{"formula": "RhPd2Pt6", "sg": "Immm", "xc": "vdW-DF-C09", "remark": "doubtful: it includes the strain energy of another functional's geometry", "mixing enthalpy with respect to I4/mmm RhPt8 and I4/mmm RhPd8 [meV per atom]": -15.86}